crystal & symmetry & method & volume [Å³ per atom] \\
\hline
Ru3IrNi2 & P3m1 & GGA-PBEsol & 12.7 \\
Ca$_{2}$RuN$_{2}$ & I4/mmm & r²SCAN+rVV10 & 15.9 \\